With r2SCAN on rescaled RPBE geometries, we obtain for P bound to a monovacancy in hexagonal cobalt metal (Co) [P63/mmc] (ferromagnetic) (remark: not checked against measurements; this functional tends to overestimate metals' moments) a log10 of the vacancies per host atom needed to trap half of the P (100 °C) of -61.8, a log10 of the vacancies per host atom needed to trap half of the P (400 °C) of -34.4 and a log10 of the vacancies per host atom needed to trap half of the P (800 °C) of -21.7.
With r2SCAN, we obtain for P at a vacancy trap on the Ta sublattice of cubic tantalum monocarbide (TaC) [Fm-3m] (remark: not checked against measurements; the small cell strains the interstitial, raising its energy) a log10 of the vacancies per host atom needed to trap half of the P (100 °C) of -79.5, a log10 of the vacancies per host atom needed to trap half of the P (400 °C) of -44.1 and a log10 of the vacancies per host atom needed to trap half of the P (800 °C) of -27.8.
With r2SCAN+rVV10 on rescaled r2SCAN geometries, we obtain for P trapped at a vacancy of N in Ta2N [P-31m] (the lowest of the inequivalent N sites) (remark: not checked against measurements; the lowest interstitial has a host atom off its site, which may take a high barrier to reach; in the undisturbed crystal it would dissolve less, bind to vacancies more strongly and perhaps move faster) a log10 of the vacancies per host atom needed to trap half of the P (100 °C) of -31.8, a log10 of the vacancies per host atom needed to trap half of the P (400 °C) of -17.6 and a log10 of the vacancies per host atom needed to trap half of the P (800 °C) of -11.0.
With RPBE on rescaled r2SCAN geometries, we obtain for P at a vacancy trap on the Ta sublattice of hexagonal tantalum mononitride (TaN) [P-6m2] (remark: not checked against measurements; the small cell strains the interstitial, raising its energy) a log10 of the vacancies per host atom needed to trap half of the P (100 °C) of -68.9, a log10 of the vacancies per host atom needed to trap half of the P (400 °C) of -38.6 and a log10 of the vacancies per host atom needed to trap half of the P (800 °C) of -24.5.
With r2SCAN, we obtain for P trapped at a vacancy in Al [Fm-3m] (remark: not checked against measurements) a log10 of the vacancies per host atom needed to trap half of the P (100 °C) of -37.9, a log10 of the vacancies per host atom needed to trap half of the P (400 °C) of -21.4 and a log10 of the vacancies per host atom needed to trap half of the P (800 °C) of -13.8.